First-principles data

When a vacancy on O's site in rutile SnO2 (P42/mnm) (neutral, 1e20 defects/cm³) is calculated with PBEsol (partly with r2SCAN force constants) + T-matrix and Boltzmann transport (remark: the same calculation in r2SCAN missed its lab check; a lower structure may have been missed; this charge state may not be the stable one), the mean defect scattering rate of 1.5 THz phonons is 54 ns⁻¹, the mean defect scattering rate of 2 THz phonons is 200 ns⁻¹, the mean defect scattering rate of 3 THz phonons is 72 ns⁻¹, the mean defect scattering rate of 4 THz phonons is 61 ns⁻¹, the mean defect scattering rate of 6 THz phonons is 66 ns⁻¹ and the mean defect scattering rate of 8 THz phonons is 69 ns⁻¹.
When P on Zn's site in ZnInGaO4 (R3m) (ordered model, charge +3, no free-carrier scattering, 1e20 defects/cm³) is calculated with HSE06 (partly with r2SCAN force constants) + T-matrix and Boltzmann transport (remark: the same calculation in r2SCAN missed its lab check on dopants that give free carriers; the defect's scattering is probably a little low; the real, disordered material conducts heat much less well), the mean defect scattering rate of 0.5 THz phonons is 0.17 ns⁻¹, the mean defect scattering rate of 1 THz phonons is 3.0 ns⁻¹, the mean defect scattering rate of 1.5 THz phonons is 19 ns⁻¹, the mean defect scattering rate of 2 THz phonons is 83 ns⁻¹, the mean defect scattering rate of 3 THz phonons is 110 ns⁻¹ and the mean defect scattering rate of 4 THz phonons is 130 ns⁻¹.
When interstitial Ni (Ni_i) in AlSb (F-43m) (with 1 × 10²⁰ cm⁻³ of charge-neutral defects) is calculated with HSE06 (partly with r2SCAN force constants) + T-matrix and Boltzmann transport (remark: the same calculation in r2SCAN missed its lab check), the mean defect scattering rate of 0.5 THz phonons is 0.029 ns⁻¹, the mean defect scattering rate of 1 THz phonons is 0.77 ns⁻¹, the mean defect scattering rate of 1.5 THz phonons is 12 ns⁻¹, the mean defect scattering rate of 2 THz phonons is 53 ns⁻¹ and the mean defect scattering rate of 3 THz phonons is 51 ns⁻¹.
When Nb on C's site in 4H-SiC (P63mc) (4H polytype, quasi-cubic (k) C site, charge +2, 1 unpaired electron, Nb relaxed off the site, no free-carrier scattering, 1e20 defects/cm³) is calculated with r2SCAN + T-matrix and Boltzmann transport (remark: this method missed its lab check on dopants that give free carriers; the defect's scattering is probably a little low; leaves out scattering by the defect's spin or reorientation), the mean defect scattering rate of 2 THz phonons is 1.1 ns⁻¹, the mean defect scattering rate of 3 THz phonons is 9.1 ns⁻¹, the mean defect scattering rate of 4 THz phonons is 130 ns⁻¹, the mean defect scattering rate of 6 THz phonons is 190 ns⁻¹, the mean defect scattering rate of 8 THz phonons is 210 ns⁻¹ and the mean defect scattering rate of 12 THz phonons is 230 ns⁻¹.
We ran HSE06 (partly with r2SCAN force constants) + T-matrix and Boltzmann transport on a S-on-As substitution (S_As) in zinc-blende InAs (defects of charge +1 at 1 × 10²⁰ cm⁻³, no scattering by free electrons or holes) (remark: the same calculation in r2SCAN missed its lab check on dopants that give free carriers; the defect's scattering is probably a little low) and found that its mean defect scattering rate of 0.5 THz phonons is 0.012 ns⁻¹, its mean defect scattering rate of 1 THz phonons is 0.37 ns⁻¹, its mean defect scattering rate of 1.5 THz phonons is 6.5 ns⁻¹ and its mean defect scattering rate of 2 THz phonons is 13 ns⁻¹.
We ran HSE06 (partly with r2SCAN force constants) + T-matrix and Boltzmann transport on a Li-on-Ga substitution (Li_Ga) in β-Ga2O3 (C2/m) (tetrahedrally coordinated Ga site, charge state -2, free-carrier scattering neglected, defect concentration 1 × 10²⁰ cm⁻³) (remark: the same calculation in r2SCAN missed its lab check on dopants that give free carriers; the defect's scattering is probably a little low; the change in the bonds probably reaches beyond the atoms calculated) and found that its mean defect scattering rate of 1.5 THz phonons is 1.4 ns⁻¹, its mean defect scattering rate of 2 THz phonons is 4.6 ns⁻¹, its mean defect scattering rate of 3 THz phonons is 20 ns⁻¹, its mean defect scattering rate of 4 THz phonons is 69 ns⁻¹ and its mean defect scattering rate of 6 THz phonons is 110 ns⁻¹.
We ran PBEsol (partly with r2SCAN force constants) + T-matrix and Boltzmann transport on a vacancy on N's site in wurtzite GaN (P63mc) (charge +3, no free-carrier scattering, 1e20 defects/cm³) (remark: the same calculation in r2SCAN missed its lab check on dopants that give free carriers; the defect's scattering is probably a little low; a lower structure may have been missed; this charge state may not be the stable one) and found that its mean defect scattering rate of 1 THz phonons is 0.28 ns⁻¹, its mean defect scattering rate of 1.5 THz phonons is 1.5 ns⁻¹, its mean defect scattering rate of 2 THz phonons is 5.7 ns⁻¹, its mean defect scattering rate of 3 THz phonons is 78 ns⁻¹, its mean defect scattering rate of 4 THz phonons is 120 ns⁻¹ and its mean defect scattering rate of 6 THz phonons is 74 ns⁻¹.
We ran HSE06 (partly with r2SCAN force constants) + T-matrix and Boltzmann transport on a substitutional Br atom (Br_Ge) in diamond-cubic Ge (Fd-3m) (defects of charge +1 at 1 × 10²⁰ cm⁻³, no scattering by free electrons or holes) (remark: the same calculation in r2SCAN missed its lab check on dopants that give free carriers; rough, as its electronic state depends on the k-points; rough, as an atom is too loosely held to be harmonic) and found that its mean defect scattering rate of 0.5 THz phonons is 0.16 ns⁻¹, its mean defect scattering rate of 1 THz phonons is 3.6 ns⁻¹, its mean defect scattering rate of 1.5 THz phonons is 150 ns⁻¹, its mean defect scattering rate of 2 THz phonons is 100 ns⁻¹, its mean defect scattering rate of 3 THz phonons is 89 ns⁻¹ and its mean defect scattering rate of 4 THz phonons is 74 ns⁻¹.